At the r2SCAN meta-GGA level, tetragonal InLa₂Ni₄Sn₃ (space group P4̄m2) shows a reflectance (450 nm) of 40 %, a reflectance (550 nm) of 43 %, a reflectance (633 nm) of 48 % and a reflectance (650 nm) of 49 %.
According to r2SCAN meta-GGA, YV6Ge6 (space group P6/mmm) has a reflectance (450 nm) of 44 %, a reflectance (550 nm) of 45 %, a reflectance (633 nm) of 48 % and a reflectance (650 nm) of 49 %.